Simulation summary

Within DFT-r2SCAN, La4InGa3O12 (P-1) is found to have a volume per atom of 12 Å³/atom.
Po6Bi5AsSe3 (Cm) was studied in SCAN+rVV10 (remark: doubtful: it includes the strain energy of another functional's geometry), where its formation enthalpy equals -0.1 eV/atom.
Within DFT (LDA), Mg2MnI3Br3 (P1) (remark: doubtful: it includes the strain energy of another functional's geometry) is found to have a formation energy referenced to the P-31m phases of Mg2MnI6 and Mg2MnBr6 of 9.973 meV atom⁻¹.
K2MoCl4Br2 (C2/m) was studied in HISS, where its calculated bandgap equals 2.2 eV.
LuBiO3 (lutetium bismuth oxide) (Pnma) was studied in DFT-PBEsol, where its S-wave velocity of the polycrystalline material equals 2.495 km/s and its Debye temperature from elastic constants equals 342.6 K.
ZrCuGeAs (P4/nmm) was studied in PET-OMat-S (machine-learned potential), where its volume per atom equals 17 Å³/atom.
A thin film exposing the (10-10) face of MgSc2B6 (magnesium scandium boride) (t_film ≈ 14 Å, surface ∥ parent {11-20}_hex, Zr replacing the outermost Sc) was studied in DFT-HSE06, where its calculated bandgap equals 0.0 eV.
Within DFT-r2SCAN, rhenium replacing aluminum (site 3 of 3) in Al4CO4 (Cmc21) (1 out of 16) (remark: doubtful: two programs disagree under PBEsol) is found to have a highest spin moment of any atom of 0.821 μB.